{"formula": "P_Si substitutional impurity at the interface between TiC(111) and 4H-SiC(0001̄)", "case": "3.05×10¹⁴ cm⁻²", "xc": "DFT-r2SCAN", "remark": "a nearly equal site gives another shift; the Fermi level reaches a band edge; an idealized interface; this method failed its lab check on Si and Ge", "change in n-type Schottky barrier height (doped − undoped) [eV]": -0.50}
{"formula": "Ge-for-Si substitution at the TiSi₂(311)/Si(111) interface, TiSi₂ in the C54 phase", "case": "0.43×10¹⁴ cm⁻²", "xc": "DFT-r2SCAN", "remark": "an idealized interface; this method failed its lab check", "change in n-type Schottky barrier height (doped − undoped) [eV]": 0.00}
{"formula": "F as an interstitial at the interface of Ti(0001) on 4H-SiC(0001)", "case": "0.76×10¹⁴ per cm²", "xc": "DFT-r2SCAN", "remark": "an idealized interface; this method failed its lab check on Si and Ge", "change in n-type Schottky barrier height (doped − undoped) [eV]": 0.01}
{"formula": "Ge in place of Si at the interface of CoSi2(111) on Si(111), type B", "case": "1.95×10¹⁴ per cm²", "xc": "DFT-HSE06", "remark": "an idealized interface; the same calculation in r2SCAN failed its lab check", "change in n-type Schottky barrier height (doped − undoped) [eV]": -0.02}
{"formula": "As substituting for Si at the ZrSi₂(010)/Si(001) interface", "case": "1.69×10¹⁴ cm⁻²", "xc": "DFT-HSE06", "remark": "an idealized interface; the same calculation in r2SCAN failed its lab check", "change in n-type Schottky barrier height (doped − undoped) [eV]": -0.06}
{"formula": "C substituting for Si at the C49-TiSi₂(021)/Si(110) interface", "case": "0.6×10¹⁴ cm⁻²", "xc": "DFT-r2SCAN", "remark": "an idealized interface; this method failed its lab check", "change in n-type Schottky barrier height (doped − undoped) [eV]": 0.00}
{"formula": "B substituting for Si at the Al(001)/Si(001) interface", "case": "1.69×10¹⁴ cm⁻²", "xc": "DFT-HSE06", "remark": "a lone dopant may differ; an idealized interface; the same calculation in r2SCAN failed its lab check", "change in n-type Schottky barrier height (doped − undoped) [eV]": 0.10}
{"formula": "Ga in place of Si at the interface of NiSi2(110) on Si(110)", "case": "0.8×10¹⁴ per cm²", "xc": "DFT-r2SCAN", "remark": "an idealized interface; this method failed its lab check", "change in n-type Schottky barrier height (doped − undoped) [eV]": 0.01}
{"formula": "Y in place of Ni at the interface of NiSi2(111) on Si(111), type B", "case": "1.95×10¹⁴ per cm²", "xc": "DFT-r2SCAN", "remark": "another sort of site lies lower; the Fermi level reaches a band edge; a lone dopant may differ; an idealized interface; this method failed its lab check", "change in n-type Schottky barrier height (doped − undoped) [eV]": -0.67}
{"formula": "substitutional P on the Si site at the Mo(110)/4H-SiC(0001) interface", "case": "1.22×10¹⁴ cm⁻²", "xc": "DFT-HSE06", "remark": "a lone dopant may differ; an idealized interface; the same calculation in r2SCAN failed its lab check on Si and Ge", "change in n-type Schottky barrier height (doped − undoped) [eV]": -0.11}
{"formula": "antimony replacing silicon at the interface between TiN(001) and Si(001)", "case": "0.67×10¹⁴ cm⁻²", "xc": "DFT-r2SCAN", "remark": "a nearly equal site gives another shift; an idealized interface; this method failed its lab check", "change in n-type Schottky barrier height (doped − undoped) [eV]": -0.10}
{"formula": "P impurity at the As site of the TiN(001)/In₀.₅Ga₀.₅As(001) heterointerface", "case": "1.44×10¹⁴ cm⁻²", "xc": "DFT-HSE06", "remark": "the Fermi level reaches a band edge; a coarse k-mesh; an idealized interface; the same calculation in r2SCAN failed its lab check on Si and Ge", "change in n-type Schottky barrier height (doped − undoped) [eV]": 0.01}
{"formula": "Se substituting for Si at the MoSi₂(001)/Si(110) interface", "case": "0.8×10¹⁴ cm⁻²", "xc": "DFT-r2SCAN", "remark": "an idealized interface; this method failed its lab check", "change in n-type Schottky barrier height (doped − undoped) [eV]": -0.04}
{"formula": "C in place of Si at the interface of CoSi2(001) on Si(001), sevenfold", "case": "1.69×10¹⁴ per cm²", "xc": "DFT-r2SCAN", "remark": "another sort of site lies lower; an idealized interface; this method failed its lab check", "change in n-type Schottky barrier height (doped − undoped) [eV]": 0.04}
{"formula": "Se_N at the Pd(001)/GaN(0001) interface", "case": "1.42×10¹⁴ cm⁻²", "xc": "DFT-r2SCAN", "remark": "a lone dopant may differ; an idealized interface; this method failed its lab check on Si and Ge", "change in n-type Schottky barrier height (doped − undoped) [eV]": -0.18}
{"formula": "S-for-N substitution at the TiN(111)/GaN(101̄0) interface", "case": "3.03×10¹⁴ cm⁻²", "xc": "DFT-HSE06", "remark": "a lone dopant may differ; an idealized interface; the same calculation in r2SCAN failed its lab check on Si and Ge", "change in n-type Schottky barrier height (doped − undoped) [eV]": -0.66}